First-principles data

In2SnPb (space group I-4m2, tetragonal); SOGGA; mean density of states in a window of roughly ±0.2 eV centred on EF: 0.532 states/eV per atom
CaNiBN (space group P4/nmm); HSE06; mean density of states in a window of roughly ±0.2 eV centred on EF: 0.097 states/eV per atom
MnFe2 (space group Cmcm, orthorhombic), biaxially strained by -1.2% in the (100) plane; LDA; mean density of states in a window of roughly ±0.2 eV centred on EF: 1.143 states/eV per atom
Ti4Zn (space group I4/mmm, tetragonal), biaxially strained by -2.4% in the (100) plane; vdW-DF3-opt2; mean density of states in a window of roughly ±0.2 eV centred on EF: 1.288 states/eV per atom
HfAuAl (space group P-6m2, hexagonal); optPBE-vdW; mean density of states in a window of roughly ±0.2 eV centred on EF: 0.514 states/eV per atom; average band velocity magnitude at EF: 4.863 10⁵ m/s; total energy with respect to the F-43m structure: -21.54 meV per atom
Zr2AgAuZn2 (space group P-6m2, hexagonal), under 2.5 GPa; LDA; mean density of states in a window of roughly ±0.2 eV centred on EF: 0.561 states/eV per atom
Y6Al2C (space group Fm-3m, cubic), in the Y6Al2O lattice; r2SCAN (remark: doubtful: the average over energy may be far from the value at the Fermi level itself, and can even change the other way); mean density of states in a window of roughly ±0.2 eV centred on EF: 0.635 states/eV per atom
FeAlGe (space group P4/nmm); HSE06; mean density of states in a window of roughly ±0.2 eV centred on EF: 0.309 states/eV per atom; Hill shear modulus: 89.54 GPa; Hill-averaged Young's modulus: 224.0 GPa; c11: 288.8 GPa; c12: 61.76 GPa; c13: 84.04 GPa
AgCuIn2Bi2 (space group F222, orthorhombic); HSE06 (remark: doubtful: it relaxed to a cell whose proportions differ from the given one's by over 8%); mean density of states in a window of roughly ±0.2 eV centred on EF: 0.315 states/eV per atom
La3Te2S (space group P-3m1, trigonal), under 4 GPa; r2SCAN+SOC; mean density of states in a window of roughly ±0.2 eV centred on EF: 0.626 states/eV per atom
CoPt3Al4 (space group R3, rhombohedral), under 3 GPa; HSE06; mean density of states in a window of roughly ±0.2 eV centred on EF: 0.430 states/eV per atom
Y2AgCu3 (space group P4mm, tetragonal); HSE06; mean density of states in a window of roughly ±0.2 eV centred on EF: 0.273 states/eV per atom
InCu3 (space group P-6m2, hexagonal); LDA (remark: doubtful); mean density of states in a window of roughly ±0.2 eV centred on EF: 0.256 states/eV per atom
TiCoAl (space group I4mm, tetragonal), uniaxial [001] strain of -1.5%, laterally clamped; r2SCAN; mean density of states in a window of roughly ±0.2 eV centred on EF: 0.920 states/eV per atom; average band velocity magnitude at EF: 2.198 10⁵ m/s; orientationally averaged unscreened plasma frequency: 3.370 eV; ab-plane unscreened plasma frequency: 3.270 eV; c-axis Drude plasma frequency: 3.562 eV; ρ0λ averaged over transport directions: 12.85 10⁻¹⁶ Ω m²
Mo2RhCo (space group Pmmm), +2.4% uniaxial strain along [001]; HSE06; mean density of states in a window of roughly ±0.2 eV centred on EF: 0.395 states/eV per atom; average band velocity magnitude at EF: 6.826 10⁵ m/s; total energy per atom referenced to zero strain: 11.05 meV per atom; σ_uniaxial (tensile > 0): 10.75 GPa
TiMo2CN2 (space group I4mm, tetragonal); HSE03; mean density of states in a window of roughly ±0.2 eV centred on EF: 0.269 states/eV per atom
Ti2As (space group P-62m, hexagonal); optB88-vdW (remark: doubtful: the average over energy may be far from the value at the Fermi level itself, and can even change the other way); mean density of states in a window of roughly ±0.2 eV centred on EF: 1.225 states/eV per atom
TiZnIn2 (space group P4/mmm, tetragonal), in the ScZnIn2 lattice; PBEsol; mean density of states in a window of roughly ±0.2 eV centred on EF: 0.401 states/eV per atom; orientationally averaged unscreened plasma frequency: 4.341 eV; ab-plane unscreened plasma frequency: 4.321 eV; c-axis Drude plasma frequency: 4.382 eV; ρ0λ averaged over transport directions: 17.23 10⁻¹⁶ Ω m²; ρ0λ within the basal plane: 17.09 10⁻¹⁶ Ω m²
PtSeTe (space group P-3m1), -0.75% uniaxial strain along [1-100]; HSE06+D3(BJ); mean density of states in a window of roughly ±0.2 eV centred on EF: 0.280 states/eV per atom; total energy per atom referenced to zero strain: 0.554 meV per atom; σ_uniaxial (tensile > 0): -1.122 GPa
Ir2Al3 (space group I4/mmm, tetragonal); PBEsol+SOC; mean density of states in a window of roughly ±0.2 eV centred on EF: 0.563 states/eV per atom
MoCoAl2 (space group P4/mmm, tetragonal); r2SCAN (remark: not the ground state; doubtful); mean density of states in a window of roughly ±0.2 eV centred on EF: 0.767 states/eV per atom; average band velocity magnitude at EF: 3.081 10⁵ m/s
Mg2Ir2Al (space group Immm, orthorhombic); HSE06; mean density of states in a window of roughly ±0.2 eV centred on EF: 0.246 states/eV per atom
RePt8 (space group I4/mmm, tetragonal); LDA; mean density of states in a window of roughly ±0.2 eV centred on EF: 1.253 states/eV per atom
Hf2PdSi2 (space group Immm, orthorhombic); LDA; mean density of states in a window of roughly ±0.2 eV centred on EF: 0.536 states/eV per atom
Sc3PS2 (space group Immm, orthorhombic); PBEsol; mean density of states in a window of roughly ±0.2 eV centred on EF: 0.418 states/eV per atom; Hill shear modulus: 65.73 GPa; Hill-averaged Young's modulus: 163.5 GPa; Poisson's ratio (Hill): 0.244; vL (polycrystal): 7.290 km/s; vt (polycrystal): 4.243 km/s
MgLu2IrO6 (space group R-3, rhombohedral); PBEsol+SOC; mean density of states in a window of roughly ±0.2 eV centred on EF: 0.402 states/eV per atom; largest local magnetic moment (spin contribution): 0.261 Bohr magnetons; largest orbital moment magnitude on any atom: 0.302 Bohr magnetons
InAlB2Sb4 (space group Pmm2, orthorhombic); PBEsol+D3; mean density of states in a window of roughly ±0.2 eV centred on EF: 0.070 states/eV per atom
TiNbIr6 (space group P4/mmm, tetragonal); PBEsol; mean density of states in a window of roughly ±0.2 eV centred on EF: 0.515 states/eV per atom; Hill shear modulus: 208.8 GPa; Hill-averaged Young's modulus: 518.9 GPa; c11: 530.7 GPa; c12: 239.0 GPa; c13: 238.7 GPa
CoNi (space group R-3m, rhombohedral); PBEsol; mean density of states in a window of roughly ±0.2 eV centred on EF: 1.075 states/eV per atom; average band velocity magnitude at EF: 3.468 10⁵ m/s; spin polarisation of the electronic states near the Fermi level: -70.77 %; largest local magnetic moment (spin contribution): 1.668 Bohr magnetons [observed: CoNi (Fm-3m): ordered moment = 1.8 μB (for Co, neutron diffraction)]
AuSn (space group I4/mmm, tetragonal); PBEsol; mean density of states in a window of roughly ±0.2 eV centred on EF: 0.440 states/eV per atom; orientationally averaged unscreened plasma frequency: 9.199 eV; ab-plane unscreened plasma frequency: 9.272 eV; c-axis Drude plasma frequency: 9.050 eV; ρ0λ averaged over transport directions: 7.681 10⁻¹⁶ Ω m²; ρ0λ within the basal plane: 7.516 10⁻¹⁶ Ω m²
TaPt2Cu (space group Pmmm); HISS+SOC; mean density of states in a window of roughly ±0.2 eV centred on EF: 0.329 states/eV per atom; average band velocity magnitude at EF: 7.932 10⁵ m/s
Ti2RhN (space group R-3m, rhombohedral); LDA; mean density of states in a window of roughly ±0.2 eV centred on EF: 0.821 states/eV per atom; average band velocity magnitude at EF: 2.936 10⁵ m/s